Computed values

r2SCAN meta-GGA gives Pt2TaTi [P4/mmm, #123] an abs(m_spin) on Ti (SOC) of 0.25 μB.

r2SCAN meta-GGA predicts that Ag3Sc2Y3 [Immm, #71] has a bare intraband plasma frequency ħω_p of 3.22 eV, a smallest eigenvalue of the unscreened plasma frequency tensor of 2.59 eV, a lowest plasmon energy of 11.64 eV, a −ε′/ε″ (633 nm) of 0.39, a solar absorptance of an opaque sample of 41 % and a daylight transmittance of a 10 nm film of 40 %.

r2SCAN meta-GGA gives Pt3As2 [Ibam, #72] an interband ε2 at 0.5 eV of 50, an interband ε2 at 0.75 eV of 47, an interband ε2 at 1 eV of 46, an interband ε2 at 1.25 eV of 42, an interband ε2 at 1.5 eV of 33 and an interband ε2 at 2 eV of 19.

r2SCAN meta-GGA gives Fe2Y [I4_1/amd, #141] a number of electrons in occupied 4d states per Y atom of 2.4, a barycentre of the filled part of the Y 4d band referenced to the Fermi energy of -1.73 eV, a number of electrons in occupied 3d states per Fe atom of 6.8 and a barycentre of the filled part of the Fe 3d band referenced to the Fermi energy of -2.05 eV.

r2SCAN shifted to the HSE06 gap gives Ge3Si13 [P1] a computed absorption onset relative to the band gap of 1.53 eV, an E_onset (direct absorption, α = 10/μm) of 3.07 eV, an α_direct at λ = 589 nm of 0.22 per μm and a η_max of an ideal 0.5 μm thick solar cell (direct transitions only) of 6.0 %.

r2SCAN meta-GGA predicts that BiAg3 [P6_3/mmc, #194] has a volume-normalised absorption cross-section of a small spherical particle in water over 400–700 nm of 19 μm²/μm³ and a volume-normalised absorption cross-section of a small spherical particle in water over 700–1350 nm of 3.6 μm²/μm³.

r2SCAN meta-GGA predicts that Ni4MgLa2Si3 [P-4m2, #115] has a real part of the relative permittivity at 633 nm of -0.07 and an ε2 at 633 nm of 14.

r2SCAN meta-GGA gives AlMn4Hf [F-43m, #216] a volume of 14 Å3/atom.

r2SCAN meta-GGA gives CoIr3Si2 [Pmc21] an abs(m_spin) on Co (SOC) of 1.55 μB.

r2SCAN meta-GGA predicts that Ga2Ni3Hf [P6_3/mmc, #194] has an average imaginary part of the interband relative permittivity (800–2500 nm) of 30.

r2SCAN+U predicts that Mo2YLaO8 [I-4, #82] has an effective mass of holes in the a–b plane of 6.2 m_0 and a hole effective mass along the c axis of 3.2 m_0.

r2SCAN meta-GGA gives OsZrP [P-62m, #189] a volume of 15 Å3/atom.

r2SCAN+U gives CrGeIrO6 [P4_2nm, #102] a magnetic moment at the Cr site of 2.25 μB and a magnetic moment at the Ir site of -0.69 μB.

r2SCAN meta-GGA gives PtIr2Fe [I-4m2, #119] a saturation magnetisation μ_0M_s of 0.77 T and a spin polarization P at the Fermi energy of -17 %.

r2SCAN+rVV10 predicts that CuAlAt4 [I-4] has an effective mass of holes in the a–b plane of 1.5 m_0 and a hole effective mass along the c axis of 1.4 m_0.

r2SCAN meta-GGA gives Sn4NbHf [I4/mcm, #140] a volume of 24 Å3/atom.